Calculated properties

With r2SCAN shifted to the HSE06 gap, we obtain for WLa₂BaO₇ (#14) a refractive index at 589 nm (along b) of 2.16, a refractive index at 589 nm (at 39° from a) of 2.17 and a refractive index at 589 nm (at 24° from c) of 2.19.
Calculations on AgRh₃Sc₄ (#123) with r²SCAN yield a states at the Fermi level of 0.41 per eV per atom.